AM05 predicts that a freestanding sheet of InBCO (remark: doubtful) has an E_vac − E_CBM of 6.44 eV.